DFT results

compound & system & method & remark & theoretical change in the band gap from the dopants' lattice strain alone [eV] \\
\hline
GaAs (F-43m) with Sn on 1.56% of the As sites (3.4×10²⁰ cm⁻³) & periodic array of neutral dopants, at the undoped r2SCAN lattice & DFT-r2SCAN & not checked against measurements & -0.034 \\